{"formula": "bare a-InGaZnO4 surface", "case": "Cl atom (in BCl2; bonded to B) of reacted BCl3 (split into BCl2 (on O and Zn) and Cl (on Ga)), coverage 0.86 × 10¹⁴ cm⁻²", "xc": "r²SCAN ΔSCF on r²SCAN+rVV10 geometries", "remark": "not checked against measurements; one small patch, and a learned potential made the glass; other products may be lower", "core-level Cl 2p3/2 binding-energy shift (relative to Cl bonded to B in gaseous BCl3) [eV]": -0.97, "initial-state part of the Cl 2p3/2 shift (relative to Cl bonded to B in gaseous BCl3) [eV]": -0.01, "final-state (screening) part of the Cl 2p3/2 shift (relative to Cl bonded to B in gaseous BCl3) [eV]": -0.96}
{"formula": "pristine anatase TiO2(101)", "case": "Cl atom (bonded to Mo) of intact adsorbed MoO2Cl2, coverage 0.86 × 10¹⁴ cm⁻²", "xc": "HSE06 ΔSCF on r²SCAN+rVV10 geometries", "remark": "not checked against measurements; partly dissociated, with a bond stretched by over 18%", "core-level Cl 2p3/2 binding-energy shift (relative to Cl bonded to Mo in gaseous MoO2Cl2) [eV]": -2.09}
{"formula": "dried amorphous SiO2 substrate with exposed, strained silicon sites and 1.4 × 10¹⁴ free OH groups per cm²", "case": "Cl atom (in Cl4MoO; bonded to Mo; accepting an H bond from O; one of 4 alike) of reacted MoOCl4 (inserted into a surface Si-O bond), coverage 0.69 × 10¹⁴ cm⁻²", "xc": "PBEsol ΔSCF on r²SCAN+rVV10 geometries", "remark": "not checked against measurements; one small patch, and a learned potential made the glass; the surface is metastable, as it has a lower form; other products may be lower", "core-level Cl 2p3/2 binding-energy shift (relative to Cl bonded to Mo in gaseous MoOCl4) [eV]": -1.23}
{"formula": "HfO2 (amorphous, 6.7 surface OH per nm²)", "case": "Cl atom (bonded to Al; accepting an H bond from O; one of 2 alike) of intact adsorbed AlCl3, coverage 0.84 × 10¹⁴ cm⁻²", "xc": "HSE06 ΔSCF on r²SCAN+rVV10 geometries", "remark": "not checked against measurements; one small patch, and a learned potential made the glass; a bond of the surface opens", "core-level Cl 2p3/2 binding-energy shift (relative to Cl bonded to Al in gaseous AlCl3) [eV]": -2.28}
{"formula": "bare RuAl(110)", "case": "Cl atom (bonded to B, and to Ru of the surface; one of 2 alike) of intact adsorbed BCl3, coverage 1.00 per nm²", "xc": "RPBE ΔSCF on r²SCAN+rVV10 geometries", "remark": "not checked against measurements; at best metastable, as a reacted form is lower", "core-level Cl 2p3/2 binding-energy shift (relative to Cl bonded to B in gaseous BCl3, after adding the adsorbate-free surface's work function) [eV]": -1.54}
{"formula": "hydroxylated rutile SnO2(110), with 4.7 terminal OH and 4.7 bridging OH per nm²", "case": "Cl atom (in ClMoO2; bonded to Mo) of the adsorbed product of the step O-H* + MoO2Cl2 → O-MoO2Cl* + HCl, coverage 0.78 × 10¹⁴ cm⁻²", "xc": "PBEsol ΔSCF on r²SCAN+rVV10 geometries", "remark": "not checked against measurements; the product may have lower forms", "core-level Cl 2p3/2 binding-energy shift (relative to Cl bonded to Mo in gaseous MoO2Cl2) [eV]": -2.36}
{"formula": "Si(100)-(2×1):H,OH with one of each on every dimer and all OH along the same edge of the row", "case": "Cl atom (bonded to B; one of 3 alike) of intact adsorbed BCl3, coverage 0.85 × 10¹⁴ cm⁻²", "xc": "r²SCAN ΔSCF on r²SCAN+rVV10 geometries", "remark": "not checked against measurements; at best metastable, as a reacted form is lower", "core-level Cl 2p3/2 binding-energy shift (relative to Cl bonded to B in gaseous BCl3) [eV]": -3.34, "initial-state part of the Cl 2p3/2 shift (relative to Cl bonded to B in gaseous BCl3) [eV]": -1.58, "final-state (screening) part of the Cl 2p3/2 shift (relative to Cl bonded to B in gaseous BCl3) [eV]": -1.76}
{"formula": "clean Mo(110) surface", "case": "Cl atom (in Cl3W; bonded to W, and to 3 Mo of the surface) of the adsorbed product of the step WCl4* → WCl3* + Cl* (earlier: WCl5 dissociates at its bond to Cl), coverage 0.89 × 10¹⁴ cm⁻²", "xc": "RPBE ΔSCF on r²SCAN+rVV10 geometries", "remark": "not checked against measurements; the product may have lower forms", "core-level Cl 2p3/2 binding-energy shift (relative to Cl bonded to H in gaseous HCl, after adding the adsorbate-free surface's work function) [eV]": -3.21}
{"formula": "pristine NiSi(010) in the Pnma setting with b as the smallest lattice parameter", "case": "Cl atom (in Cl4Si2; bonded to Si, and to Si of the surface) of reacted Si2Cl6 (split into Cl4Si2 (on Ni and Si) and 2 × Cl (on Si)), coverage 0.89 × 10¹⁴ cm⁻²", "xc": "RPBE ΔSCF on r²SCAN+rVV10 geometries", "remark": "not checked against measurements; the thin slab distorts; the surface is metastable, as it has a lower form; other products may be lower", "core-level Cl 2p3/2 binding-energy shift (relative to Cl bonded to Si in gaseous Si2Cl6, after adding the adsorbate-free surface's work function) [eV]": -2.32}
{"formula": "clean Si-Co-Si trilayer-terminated CoSi2(111)", "case": "Cl atom (in Cl3Ta; bonded to Ta, and to Co and Si of the surface) of reacted TaCl5 (split into Cl3Ta (on Co and Si), Cl (on Si) and Cl (on Co and Si)), coverage 0.91 × 10¹⁴ cm⁻²", "xc": "PBEsol ΔSCF on r²SCAN+rVV10 geometries", "remark": "not checked against measurements; other products may be lower", "core-level Cl 2p3/2 binding-energy shift (relative to Cl bonded to Ta in gaseous TaCl5, the mean over its unlike such atoms, after adding the adsorbate-free surface's work function) [eV]": -1.32}
{"formula": "hydroxylated MgO(111), with 13.1 bridging OH per nm²", "case": "Cl atom (no bond to the surface; accepting 3 H bonds from O) of reacted HCl (split into Cl (with no bond to the surface) and H (on O)), coverage 1.09 per nm²", "xc": "HSE06 ΔSCF on r²SCAN+rVV10 geometries", "remark": "not checked against measurements; other products may be lower", "core-level Cl 2p3/2 binding-energy shift (relative to Cl bonded to H in gaseous HCl) [eV]": -7.04}
{"formula": "hydroxylated (0001) slab of wurtzite ZnO (bridging OH: 5.6 nm⁻²)", "case": "Cl atom (in Cl3Hf; bonded to Hf) of the adsorbed product of the step O-H* + HfCl4 → O-HfCl3* + HCl, coverage 0.92 × 10¹⁴ cm⁻²", "xc": "PBEsol ΔSCF on r²SCAN+rVV10 geometries", "remark": "not checked against measurements; the slab has an unscreened polarization field; the product may have lower forms", "core-level Cl 2p3/2 binding-energy shift (relative to Cl bonded to Hf in gaseous HfCl4) [eV]": -4.28}
{"formula": "clean (100)-oriented TiN surface", "case": "Cl atom (bonded to Si, and to Ti of the surface) of intact adsorbed SiMe3Cl, coverage 0.86 × 10¹⁴ cm⁻²", "xc": "RPBE ΔSCF on r²SCAN+rVV10 geometries", "remark": "not checked against measurements; at best metastable, as a reacted form is lower; the hole is probably overscreened in this small cell", "core-level Cl 2p3/2 binding-energy shift (relative to Cl bonded to Si in gaseous SiMe3Cl, after adding the adsorbate-free surface's work function) [eV]": -1.37}
{"formula": "clean Co(0001) surface", "case": "Cl atom (bonded to Mo, and to 2 Co of the surface; one of 2 alike) of intact adsorbed MoCl5, coverage 1.19 × 10¹⁴ cm⁻²", "xc": "r²SCAN ΔSCF on r²SCAN+rVV10 geometries", "remark": "not checked against measurements; at best metastable, as a reacted form is lower", "core-level Cl 2p3/2 binding-energy shift (relative to Cl bonded to H in gaseous HCl, after adding the adsorbate-free surface's work function) [eV]": -3.51, "initial-state part of the Cl 2p3/2 shift (relative to Cl bonded to H in gaseous HCl, after adding the adsorbate-free surface's work function) [eV]": 0.88, "final-state (screening) part of the Cl 2p3/2 shift (relative to Cl bonded to H in gaseous HCl, after adding the adsorbate-free surface's work function) [eV]": -4.39}
{"formula": "Al2O3 (amorphous, 7.2 surface OH per nm²)", "case": "Cl atom (bonded to Sn; Cl-Sn 2.39 Å; one of 2 alike) of intact adsorbed SnCl4, coverage 0.90 × 10¹⁴ cm⁻²", "xc": "PBEsol ΔSCF on r²SCAN+rVV10 geometries", "remark": "not checked against measurements; one small patch, and a learned potential made the glass; the surface is metastable, as it has a lower form", "core-level Cl 2p3/2 binding-energy shift (relative to Cl bonded to Sn in gaseous SnCl4) [eV]": -2.41}
{"formula": "clean Cu(111) surface", "case": "Cl atom (bonded to Mo) of intact adsorbed MoCl5, coverage 1.14 × 10¹⁴ cm⁻²", "xc": "r²SCAN ΔSCF on r²SCAN+rVV10 geometries", "remark": "not checked against measurements; a charge-transfer final state, so the main line may lie higher; may include a change of magnetic state", "core-level Cl 2p3/2 binding-energy shift (relative to Cl bonded to H in gaseous HCl, after adding the adsorbate-free surface's work function) [eV]": -5.31, "final-state (screening) part of the Cl 2p3/2 shift (relative to Cl bonded to H in gaseous HCl, after adding the adsorbate-free surface's work function) [eV]": -3.91}
{"formula": "clean (110)-oriented NiAl surface", "case": "Cl atom (bonded to Al and Ni of the surface) of reacted SiMe2Cl2 (split into C2H6ClSi (on Al and Ni) and Cl (on Al and Ni)), coverage 1.08 × 10¹⁴ cm⁻²", "xc": "r²SCAN ΔSCF on r²SCAN+rVV10 geometries", "remark": "not checked against measurements; other products may be lower", "core-level Cl 2p3/2 binding-energy shift (relative to Cl bonded to Si in gaseous SiMe2Cl2, after adding the adsorbate-free surface's work function) [eV]": -2.45, "initial-state part of the Cl 2p3/2 shift (relative to Cl bonded to Si in gaseous SiMe2Cl2, after adding the adsorbate-free surface's work function) [eV]": 0.70, "final-state (screening) part of the Cl 2p3/2 shift (relative to Cl bonded to Si in gaseous SiMe2Cl2, after adding the adsorbate-free surface's work function) [eV]": -3.15}
{"formula": "bare Ir(111)", "case": "Cl atom (bonded to Mo) of intact adsorbed MoCl5, coverage 0.98 per nm²", "xc": "PBEsol ΔSCF on r²SCAN+rVV10 geometries", "remark": "not checked against measurements; may be in another magnetic state; a charge-transfer final state, so the main line may lie higher", "core-level Cl 2p3/2 binding-energy shift (relative to Cl bonded to H in gaseous HCl, after adding the adsorbate-free surface's work function) [eV]": -4.33}
{"formula": "clean (110)-oriented InP surface", "case": "Cl atom (bonded to In of the surface) of reacted Cl2 (split into Cl (on In) and Cl (on P)), coverage 0.68 × 10¹⁴ cm⁻²", "xc": "PBEsol ΔSCF on r²SCAN+rVV10 geometries", "remark": "not checked against measurements; other products may be lower", "core-level Cl 2p3/2 binding-energy shift (relative to Cl bonded to Cl in gaseous Cl2) [eV]": -5.34}
{"formula": "clean Ru(0001) surface", "case": "Cl atom (bonded to 3 Ru of the surface) of reacted SiCl2 (split into ClSi (on Ru) and Cl (on Ru)), coverage 0.99 × 10¹⁴ cm⁻²", "xc": "r²SCAN ΔSCF on r²SCAN+rVV10 geometries", "remark": "not checked against measurements; other products may be lower", "core-level Cl 2p3/2 binding-energy shift (relative to Cl bonded to Si in gaseous SiCl2, after adding the adsorbate-free surface's work function) [eV]": -2.29, "initial-state part of the Cl 2p3/2 shift (relative to Cl bonded to Si in gaseous SiCl2, after adding the adsorbate-free surface's work function) [eV]": 0.92, "final-state (screening) part of the Cl 2p3/2 shift (relative to Cl bonded to Si in gaseous SiCl2, after adding the adsorbate-free surface's work function) [eV]": -3.21}
{"formula": "clean C54 TiSi2(001) surface", "case": "Cl atom (in AlCl3; bonded to Al, and to Ti of the surface; one of 3 alike) of reacted AlCl3 (inserted into a surface bond), coverage 0.64 × 10¹⁴ cm⁻²", "xc": "r²SCAN ΔSCF on r²SCAN+rVV10 geometries", "remark": "not checked against measurements; the thin slab distorts; the surface is metastable, as it has a lower form; other products may be lower", "core-level Cl 2p3/2 binding-energy shift (relative to Cl bonded to Al in gaseous AlCl3, after adding the adsorbate-free surface's work function) [eV]": -3.33, "initial-state part of the Cl 2p3/2 shift (relative to Cl bonded to Al in gaseous AlCl3, after adding the adsorbate-free surface's work function) [eV]": -0.56, "final-state (screening) part of the Cl 2p3/2 shift (relative to Cl bonded to Al in gaseous AlCl3, after adding the adsorbate-free surface's work function) [eV]": -2.77}
{"formula": "bare Al(111)", "case": "Cl atom (in Cl3Mo; bonded to Mo, and to Al of the surface; one of 3 alike) of the adsorbed product of the step MoCl4* → MoCl3* + Cl* (earlier: MoCl5 dissociates at its bond to Cl), coverage 0.91 per nm²", "xc": "RPBE ΔSCF on r²SCAN+rVV10 geometries", "remark": "not checked against measurements; the product may have lower forms", "core-level Cl 2p3/2 binding-energy shift (relative to Cl bonded to H in gaseous HCl, after adding the adsorbate-free surface's work function) [eV]": -4.67}
{"formula": "clean W(110) surface", "case": "Cl atom (bonded to 3 W of the surface) of the adsorbed product of the step HfCl4 → HfCl3* + Cl*, coverage 0.88 × 10¹⁴ cm⁻²", "xc": "r²SCAN ΔSCF on r²SCAN+rVV10 geometries", "remark": "not checked against measurements; the product may have lower forms", "core-level Cl 2p3/2 binding-energy shift (relative to Cl bonded to Hf in gaseous HfCl4, after adding the adsorbate-free surface's work function) [eV]": -1.60, "initial-state part of the Cl 2p3/2 shift (relative to Cl bonded to Hf in gaseous HfCl4, after adding the adsorbate-free surface's work function) [eV]": 1.41, "final-state (screening) part of the Cl 2p3/2 shift (relative to Cl bonded to Hf in gaseous HfCl4, after adding the adsorbate-free surface's work function) [eV]": -3.01}
{"formula": "AlN(10-10) with one NH2 on each surface Al atom and one H on each surface N atom", "case": "Cl atom (bonded to Hf; one of 4 alike) of intact adsorbed HfCl4, coverage 1.08 × 10¹⁴ cm⁻²", "xc": "HSE06 ΔSCF on r²SCAN+rVV10 geometries", "remark": "not checked against measurements", "core-level Cl 2p3/2 binding-energy shift (relative to Cl bonded to Hf in gaseous HfCl4) [eV]": -3.68}
{"formula": "clean (10-10)-oriented GaN surface", "case": "Cl atom (in BCl2; bonded to B; one of 2 alike) of reacted BCl3 (split into BCl2 (on N) and Cl (on Ga)), coverage 1.01 × 10¹⁴ cm⁻²", "xc": "r²SCAN ΔSCF on r²SCAN+rVV10 geometries", "remark": "not checked against measurements; other products may be lower", "core-level Cl 2p3/2 binding-energy shift (relative to Cl bonded to B in gaseous BCl3) [eV]": -1.19, "initial-state part of the Cl 2p3/2 shift (relative to Cl bonded to B in gaseous BCl3) [eV]": 0.66, "final-state (screening) part of the Cl 2p3/2 shift (relative to Cl bonded to B in gaseous BCl3) [eV]": -1.85}
{"formula": "hydroxylated bixbyite In2O3(111) surface with 3.4 bridging OH groups per nm²", "case": "Cl atom (in ClMoO2; bonded to Mo) of the adsorbed product of the step O-H* + MoO2Cl2 → O-MoO2Cl* + HCl, coverage 0.56 × 10¹⁴ cm⁻²", "xc": "PBEsol ΔSCF on r²SCAN+rVV10 geometries", "remark": "not checked against measurements; the product may have lower forms", "core-level Cl 2p3/2 binding-energy shift (relative to Cl bonded to Mo in gaseous MoO2Cl2) [eV]": -1.95}
{"formula": "NH2- and NH-covered beta-phase Si3N4(0001) (6.0 and 6.0 per nm², respectively)", "case": "Cl atom (bonded to Zr) of intact adsorbed ZrCl4, coverage 0.67 × 10¹⁴ cm⁻²", "xc": "HSE06 ΔSCF on r²SCAN+rVV10 geometries", "remark": "not checked against measurements; less sure, as electrons probably drifted into a level that the hole pulls down", "core-level Cl 2p3/2 binding-energy shift (relative to Cl bonded to Zr in gaseous ZrCl4) [eV]": -3.09}
{"formula": "clean monoclinic ZrO2(-111) surface", "case": "Cl atom (in Cl2HSi; bonded to Si, and to Zr of the surface; one of 2 alike) of reacted SiHCl3 (split into Cl2HSi (on O and Zr) and Cl (on Zr)), coverage 0.75 × 10¹⁴ cm⁻²", "xc": "r²SCAN ΔSCF on r²SCAN+rVV10 geometries", "remark": "not checked against measurements; other products may be lower", "core-level Cl 2p3/2 binding-energy shift (relative to Cl bonded to Si in gaseous SiHCl3) [eV]": -1.06, "initial-state part of the Cl 2p3/2 shift (relative to Cl bonded to Si in gaseous SiHCl3) [eV]": 0.26, "final-state (screening) part of the Cl 2p3/2 shift (relative to Cl bonded to Si in gaseous SiHCl3) [eV]": -1.32}